First-principles data

formula; symmetry; system; method; remark; result
tetragonal AgSO4; I-4; -; AM05; -; lowest optical phonon frequency at Γ (imaginary shown as negative) -26.18 cm^-1
monoclinic Na2PbBr4; C2/m; -; HSE; -; formation energy -1.39 eV atom⁻¹
monoclinic C10H10F6ClN2P; C2/m; shear strain of +3% between the [100] and [010] directions; HSE06+D3; doubtful: the differences between the cells may be largely numerical noise or rounding; calculated smallest direct gap 5.455 eV
triclinic K2Ga2IBr5; P1; -; GGA-PBEsol; -; formation energy -1.19 eV atom⁻¹